DFT results

W4SiGe5 (Imm2); LDA; theoretical bandgap energy: 0.00 eV
In4Ni2Ho2Lu3 (Pbam); PBE; V/N: 22.7 Å3/atom